{"compound": "isolated neutral Cl–Fe diatomic system", "system": "lowest electronic state found", "method": "scalar-relativistic r²SCAN", "E_HOMO at R = 0.2 Å [eV]": -4.16, "E_HOMO at R = 0.25 Å [eV]": -4.44, "E_HOMO at R = 0.3 Å [eV]": -3.53, "E_HOMO at R = 0.35 Å [eV]": -3.03, "E_HOMO at R = 0.4 Å [eV]": -4.43, "E_HOMO at R = 0.45 Å [eV]": -4.49}
{"compound": "isolated neutral H–Se diatomic system", "system": "lowest electronic state found", "method": "scalar-relativistic r²SCAN", "E_HOMO at R = 1.2 Å [eV]": -6.14}
{"compound": "isolated neutral Li–Ge diatomic system", "system": "lowest electronic state found", "method": "scalar-relativistic r²SCAN", "E_HOMO at R = 1.3 Å [eV]": -4.24, "E_HOMO at R = 1.4 Å [eV]": -4.08, "E_HOMO at R = 1.5 Å [eV]": -4.06, "E_HOMO at R = 1.6 Å [eV]": -4.23, "E_HOMO at R = 1.8 Å [eV]": -4.50, "E_HOMO at R = 2 Å [eV]": -4.29}
{"compound": "isolated neutral Na–Tc diatomic system", "system": "lowest electronic state found", "method": "scalar-relativistic r²SCAN", "E_HOMO at R = 0.2 Å [eV]": -3.45, "E_HOMO at R = 0.25 Å [eV]": -2.40, "E_HOMO at R = 0.3 Å [eV]": -3.02, "E_HOMO at R = 0.35 Å [eV]": -3.17, "E_HOMO at R = 0.4 Å [eV]": -3.08, "E_HOMO at R = 0.45 Å [eV]": -4.29}
{"compound": "an isolated pair of neutral Be and N atoms", "system": "lowest electronic state found", "method": "scalar-relativistic r²SCAN", "E_HOMO at R = 0.25 Å [eV]": -2.89, "E_HOMO at R = 0.3 Å [eV]": -3.32, "E_HOMO at R = 0.35 Å [eV]": -3.72, "E_HOMO at R = 0.4 Å [eV]": -4.08, "E_HOMO at R = 0.45 Å [eV]": -4.37, "E_HOMO at R = 0.5 Å [eV]": -4.58}
{"compound": "isolated neutral I–Xe diatomic system", "system": "lowest electronic state found", "method": "scalar-relativistic r²SCAN", "E_HOMO at R = 1.4 Å [eV]": -1.53, "E_HOMO at R = 1.5 Å [eV]": -2.20, "E_HOMO at R = 1.6 Å [eV]": -2.16, "E_HOMO at R = 1.8 Å [eV]": -2.08, "E_HOMO at R = 2 Å [eV]": -2.37, "E_HOMO at R = 2.2 Å [eV]": -3.34}
{"compound": "isolated neutral Ag–In diatomic system", "system": "lowest electronic state found", "method": "scalar-relativistic r²SCAN", "E_HOMO at R = 1.4 Å [eV]": -4.18, "E_HOMO at R = 1.5 Å [eV]": -3.95, "E_HOMO at R = 1.6 Å [eV]": -4.00, "E_HOMO at R = 1.8 Å [eV]": -4.18, "E_HOMO at R = 2 Å [eV]": -4.29, "E_HOMO at R = 2.2 Å [eV]": -4.35}
{"compound": "isolated neutral Rb–Ag diatomic system", "system": "lowest electronic state found", "method": "scalar-relativistic r²SCAN", "E_HOMO at R = 1.3 Å [eV]": -3.29, "E_HOMO at R = 1.4 Å [eV]": -3.27, "E_HOMO at R = 1.5 Å [eV]": -3.27, "E_HOMO at R = 1.6 Å [eV]": -3.30, "E_HOMO at R = 1.8 Å [eV]": -3.38, "E_HOMO at R = 2 Å [eV]": -3.46}